First-principles data

crystal & space group & system & functional & result \\
\hline
Bi₂O₂Se & I4/mmm, No. 139 & - & GGA-PBEsol & calculated band gap 0.44 eV \\
GdAsO₄ & I4₁/amd, No. 141 & - & PET-OMat-S (machine-learned potential) & atomic volume 14.1 Å^3/atom \\
CoB & Pnma, No. 62 & +4.5% [001]/[010] shear strain & BEEF-vdW & density of states N(E) averaged over approximately EF ± 0.2 eV 0.259 states/eV per atom; E_strain 10.12 meV/atom; τ 9.221 GPa \\
CaYCuZn & F4̄3m, No. 216 & - & GGA-PBEsol & electrical resistivity at 300 K 23.0 uOhm cm \\
Ca₄AsSe₂Cl & I4/mmm, No. 139 & - & r²SCAN & atomic volume 26.1 Å^3/atom \\
BeZn₃Te₄ & R3m, No. 160 & +2.25% [11̄00]/[0001] shear strain & HISS+SOC & calculated Eg (direct) 2.643 eV \\
SrCa3Cu & Pm-3m & - & GGA-PBEsol & calculated band gap 0.00 eV \\
CuAgCoBr₄ & I4̄, No. 82 & - & r²SCAN & max. Γ phonon freq. (computed cell) 233.5 cm⁻¹; maximum atom-resolved spin moment 2.500 Bohr magnetons; Cu₂CoBr₄–Ag₂CoBr₄ mixing energy (I4̄2m endmembers as reference) -0.424 meV/atom \\